Simulation summary

* tetragonal Sc8SnSb5 (#82), Bi_{Sb} (site 1 of 2), substituted fraction x = 1/10: HSE06 hybrid DFT N(E) within ~0.4 eV of EF 0.800 states/eV per atom
* CaGaAl2, (001) film, about 11 Å thick (on the ordered crystal's own axes): v2-sregTM E_vac − EF 3.82 eV
* Hg3Zn2Te5 (C2), Ag substituting for Hg (site 2 of 2), 1 in 9: DFT-LDA calculated E_LUMO − E_HOMO 0.000 eV
* Rh5Pt2 (I4/mmm): DFT (PBEsol) (remark: without LO-TO splitting) highest phonon wavenumber at q = 0 (without LO–TO splitting) 239 cm-1
* 1T-PtSe2 (#164), O_{i}×, 27 atoms per supercell: HSE06+D3(BJ) N(E) within ~0.4 eV of EF 0.111 states/eV per atom
* 2H-MoTe2 (P63/mmc), Ag substituting for Mo, 1 in 8: r2SCAN meta-GGA (remark: doubtful: the moment doesn't fit the electron count, so bands are partly filled on this k-mesh) net magnetic moment of the simulation cell (spin only) 1.221 μ_B, maximum local spin moment 0.928 μ_B
* tetragonal Ta2WC3 (#139), (001) surface, 13.2 Å thick: r2SCAN+rVV10 N(E) within ~0.2 eV of EF 0.379 states/eV per atom
* orthorhombic Rh5Si3 (#55), (010) surface, 10.1 Å thick: OFR2 E_vac − EF 4.30 eV
* tetragonal Cs2MgSnTe4 (#121): HSE06 hybrid DFT calculated largest eigenvalue gap in the neighborhood of the Fermi level 2.025 eV, calculated E_LUMO − E_HOMO 2.025 eV
* Cs2CaCd2O4 (C2/m), N substituting for O (6-fold site), 1 in 12: BEEF-vdW net magnetic moment of the simulation cell (spin only) 1 μ_B, maximum local spin moment 0.582 μ_B
* rhombohedral Zr2TaSe6 (#148), 2D sheet, 1 ML: rVV10 E_vac − EF 5.12 eV
* rhombohedral IrCoNi2Al4 (#166), V_{Ir}×, 32-atom supercell, elemental reference states: r2SCAN meta-GGA E_f 1.68 eV
* ilmenite-type MgTiO3, Pb_{Mg}, substituted fraction x = 1/8: HSE06 hybrid DFT cell parameter a 5.107 Å, unit-cell edge length c 14.08 Å, mean distance between the dopant and its 6 nearest neighbours 2.396 Å, volume change per atom 4.142 %
* rhombohedral Sc7Cl12 (#148): DFT (PBEsol) N(E) within ~0.4 eV of EF 0.711 states/eV per atom
* ScCu2InO4 (R-3m), neutral Cu-on-Sc antisite, 32-atom cell: DFT (PBEsol) mean outward NN displacement Δr around the defect -0.011 Å, largest atomic shift in the host crystal 0.053 Å
* orthorhombic Ti3NbRu3Co (#38), V_{Co}×, 32 atoms per supercell: r2SCAN meta-GGA mean outward NN displacement Δr around the defect -0.017 Å, largest atomic shift in the host crystal 0.065 Å
* monoclinic Ta10Nb (#12), (001) surface, 21.3 Å thick: rev-vdW-DF2 E_vac − EF 3.99 eV
* hexagonal TiNbAlN (#187), V_{N}×, 32 atoms per supercell: HSE06 hybrid DFT N(E) within ~0.4 eV of EF 0.344 states/eV per atom
* Zr6AlO (R-3): DFT (PBEsol) N(E) within ~0.4 eV of EF 0.932 states/eV per atom
* orthorhombic CoPt2Ni (#25), (110) surface, 6.5 Å thick: HSEsol (remark: doubtful: it includes the strain energy of another functional's geometry) surface energy per unit area 1.74 J m-2
* TcSi (P213), Zn substituting for Si, 1 in 16: DFT (PBEsol) energy of substitution 1.75 eV
* monoclinic CuAgCdI4 (#5): r2SCAN meta-GGA electron effective mass m* 0.27 mₑ
* BaNiO3 (P63mc), Pt substituting for Ni, 1 in 6: N12 calculated largest eigenvalue gap in the neighborhood of the Fermi level 1.080 eV, calculated E_LUMO − E_HOMO 1.080 eV
* Sr2MnPt3Si4 (C222): r2SCAN meta-GGA cell parameter a 6.020 Å, lattice constant b 6.044 Å, unit-cell edge length c 10.14 Å